{"compound": "PbFCl-type lanthanum fluoride sulfide", "system": "neutral sulfur-site vacancy, S-rich", "method": "r2SCAN meta-GGA", "energy of formation [eV]": 3.93}
{"compound": "tetragonal Al2 Sn1 Te1(001) surface", "space_group": "I4̄2d, tetragonal", "system": "terminated by a half layer of Al over SnTe", "method": "r2SCAN+rVV10", "γ_surf [J/m2]": 0.79}
{"compound": "cubic BaPtAs(100) surface", "system": "terminated by As over Ba", "method": "r2SCAN+rVV10", "γ_surf [J/m2]": 0.92}
{"compound": "triclinic C₁₂H₉Ag₃As₂N₂O₁₂", "space_group": "P1̄, triclinic", "method": "r2SCAN+rVV10", "E_exf per unit area [meV Å⁻²]": 15.4, "exfoliation energy [meV atom⁻¹]": 10, "single-layer ionization energy (IE) [eV]": 5.18, "electron affinity of the monolayer [eV]": 4.17}